Calculated properties

* SrPtAl$_{2}$ (11$\bar{2}$0) surface (R$\bar{3}$m), t$_{film}$ = 10.8 Å: HSE06 (remark: doubtful: it includes the strain energy of another functional's geometry) surface energy 1.2 J/m²
* Zr2Ni2GaSb (I-42d), (110) surface, 8.4 Å film: r²SCAN surface energy 2.0 J/m²
* CoGe$_{2}$ (101) surface (I4/mcm), t$_{film}$ = 9.4 Å: HSEsol (remark: doubtful: it includes the strain energy of another functional's geometry) surface energy 1.3 J/m²
* SrZnO$_{2}$ (100) surface (Pnma), t$_{film}$ = 14.5 Å: PET-MAD-S 1.6 (machine-learned potential) (remark: doubtful: the cells may differ in a second way, such as a distortion that only some of them made, so their differences needn't come from the stated change) surface energy 1.3 J/m²
* NbMo$_{2}$ (10$\bar{1}$0) surface (P$\bar{3}$m1), t$_{film}$ = 3.9 Å: r²SCAN surface energy 2.9 J/m²
* K$_{2}$PtSb$_{2}$ (100) surface (Cmcm), t$_{film}$ = 6.9 Å: PET-OMat-S (machine-learned potential) surface energy 0.1 J/m²
* Co$_{4}$NiAl$_{5}$ (110) surface (P4/mmm), t$_{film}$ = 8.0 Å: LDA (remark: doubtful: it includes the strain energy of another functional's geometry) surface energy 2.4 J/m²
* MgSnP (100) surface (P4/nmm), t$_{film}$ = 8.8 Å: r²SCAN surface energy 0.5 J/m²
* NbMoN (110) surface (P4/nmm), t$_{film}$ = 8.7 Å: HSE06 (remark: doubtful: it includes the strain energy of another functional's geometry) surface energy 2.5 J/m²
* AuPd$_{2}$InSn$_{2}$ (10$\bar{1}$0) surface (P$\bar{3}$m1), t$_{film}$ = 15.9 Å: HSE06 (remark: doubtful: it includes the strain energy of another functional's geometry) surface energy 0.4 J/m²
* Zr$_{2}$NbPd (110) surface (P4/mmm), t$_{film}$ = 7.1 Å: r2SCAN+SOC (remark: doubtful: it includes the strain energy of another functional's geometry) surface energy 2.0 J/m²
* Sc3Co2Zn (P4/mmm), (101) surface, 8.9 Å film: PBEsol surface energy 2.0 J/m²
* Y$_{3}$CuO$_{6}$ (110) surface (P$\bar{1}$), t$_{film}$ = 5.8 Å: r2SCAN+D3(BJ) (remark: doubtful: it includes the strain energy of another functional's geometry) surface energy 1.2 J/m²
* Au$_{5}$Cu (100) surface (Cmmm), t$_{film}$ = 9.8 Å: PET-OMat-S (machine-learned potential) surface energy 0.9 J/m²
* ZrV$_{2}$Ru$_{3}$ (110) surface (P4/mmm), t$_{film}$ = 8.4 Å: rev-vdW-DF2 (remark: doubtful: it includes the strain energy of another functional's geometry) surface energy 2.7 J/m²
* CsSnS3 (P-1), (110) surface, 7.2 Å film: SevenNet-l3i5+D3(BJ) (machine-learned potential) surface energy 0.2 J/m²
* CsK$_{2}$Sb (110) surface (Fm$\bar{3}$m), t$_{film}$ = 9.1 Å: HSE06 surface energy 0.3 J/m²
* Pd$_{3}$Au$_{4}$ (010) surface (Immm), t$_{film}$ = 9.8 Å: HSE06 (remark: doubtful: it includes the strain energy of another functional's geometry) surface energy 1.3 J/m²
* Ca$_{2}$GeS$_{4}$ (001) surface (Fddd), t$_{film}$ = 11.3 Å: PBEsol surface energy 0.4 J/m²
* ordered Mg$_{0.2}$Cd$_{0.6}$Hg$_{0.2}$Te (010) surface (Cm), t$_{film}$ = 6.9 Å: PBEsol surface energy 0.3 J/m²
* BaNi$_{2}$SnSb (100) surface (P4/nmm), t$_{film}$ = 9.0 Å: HSE06 (remark: doubtful: it includes the strain energy of another functional's geometry) surface energy 0.8 J/m²
* HfTaSi (P4/nmm), (100) surface, 7.6 Å film: HISS (remark: doubtful: it includes the strain energy of another functional's geometry) surface energy 2.8 J/m²
* CdInSbS (11$\bar{2}$0) surface (R3m), t$_{film}$ = 11.0 Å: HSE06 (remark: doubtful: it includes the strain energy of another functional's geometry) surface energy 0.3 J/m²
* Mg$_{2}$Y$_{2}$Cu (110) surface (Ibam), t$_{film}$ = 11.5 Å: r2SCAN+D3(BJ)+SOC (remark: doubtful: it includes the strain energy of another functional's geometry) surface energy 1.1 J/m²